VGe3 in Pm-3n, cubic, Va_Ge^0 center, 32-atom cell, Ge-rich by PET-OMat-S (machine-learned potential) → formation energy -0.24 eV
rock-salt LaSb, Vac_La^0 center, 32-atom cell, La-rich by r²SCAN → formation energy 6.20 eV